* bismuth oxysulphide (Pnnm, orthorhombic): hybrid DFT (HSE06) calculated band-gap energy 1.58 eV